First-principles data

- MgMoN2 [P63/mmc], Y substituting for Mg, 1 in 8: r²SCAN+rVV10 (remark: doubtful: the moment doesn't fit the electron count, so bands are partly filled on this k-mesh) theoretical width of the largest electronic gap close to EF 0.510 eV, theoretical E_gap (HOMO-LUMO) 0.000 eV
- Ti₃SiO₈ [P2/m, monoclinic], Ti_Si (q = 0) defect, 48 atoms per supercell: HSE theoretical width of the largest electronic gap close to EF 3.205 eV, theoretical E_gap (HOMO-LUMO) 3.205 eV